DFT results

compound; space group; system; theory; peak kinetic energy of any non-PKA atom (17.2 eV recoil) [eV]; peak kinetic energy of any non-PKA atom (20.6 eV recoil) [eV]; peak kinetic energy of any non-PKA atom (24.8 eV recoil) [eV]; peak kinetic energy of any non-PKA atom (29.7 eV recoil) [eV]; peak kinetic energy of any non-PKA atom (35.7 eV recoil) [eV]; peak kinetic energy of any non-PKA atom (42.8 eV recoil) [eV]
SiGe; F-43m; recoiling Ge atom, bonded to 4 Si, 144-atom cell at 0 K, kicked along [-0.08 -1 -0.75], 33° from pointing at a bonded neighbour, on a line that passes 0.6 Å from the Ge atom 3.9 Å ahead; r²SCAN molecular dynamics; 4.1; 4.8; 5.6; 6.4; 8.5; 11.5